Simulation summary

formula	case	theory	remark	¹⁷O quadrupole coupling constant (C_Q) [MHz]
non-crystalline In–Ga–Zn oxide with [In]:[Ga]:[Zn] = 3:1:2	O atom (bonded to 1 In, 1 Ga and 2 Zn; 3.65 Å from the defect) at interstitial H (charge +1; as a hydroxyl; nearest metals In at 2.6 Å, In at 2.7 Å, In at 2.7 Å, Zn at 2.9 Å and Ga at 3.0 Å)	HSE06 on r2SCAN geometries	such values missed their lab check; a learned potential made the glass; the structure isn't a minimum in HSE06	3.67